{"compound": "Ga3InSb4", "space_group": "P-43m", "method": "PET-OMAD-S (machine-learned potential)", "lowest optical phonon at the zone centre (negative if imaginary) [cm⁻¹]": 43.47}
{"compound": "NiO₂", "system": "2D slab, biaxially strained in plane by +3%", "method": "WC", "lowest optical phonon at the zone centre (negative if imaginary) [cm⁻¹]": 469.6}
{"compound": "CuAu-ordered InCuS₂", "system": "+1% uniaxial strain parallel to [100]", "method": "GGA-PBEsol", "lowest optical phonon at the zone centre (negative if imaginary) [cm⁻¹]": 62.78}
{"compound": "MoP", "space_group": "P6̄m2", "system": "(0001) in-plane biaxial strain of -0.75%", "method": "CHGNet 0.3.0 (machine-learned potential)", "lowest optical phonon at the zone centre (negative if imaginary) [cm⁻¹]": 264.4}
{"compound": "Al₂Mg", "space_group": "Fd3̄m", "system": "+1.5% (001) biaxial strain, out-of-plane dimension fixed", "method": "GGA-PBEsol", "lowest optical phonon at the zone centre (negative if imaginary) [cm⁻¹]": 109.0}
{"compound": "naquite (FeSi)", "system": "(111) in-plane biaxial strain of +2%", "method": "GGA-PBEsol", "lowest optical phonon at the zone centre (negative if imaginary) [cm⁻¹]": 202.0}
{"compound": "Mg₃Pb₃S₂Se₄", "space_group": "P4mm", "method": "PET-MAD-S 1.6 (machine-learned potential)", "lowest optical phonon at the zone centre (negative if imaginary) [cm⁻¹]": -126.4}
{"compound": "LiBO2", "space_group": "P21/c", "system": "at 4 GPa", "method": "GGA-PBEsol", "lowest optical phonon at the zone centre (negative if imaginary) [cm⁻¹]": 132.5, "mean electronic relative permittivity": 2.828, "long-wavelength refractive index (mean over directions)": 1.682}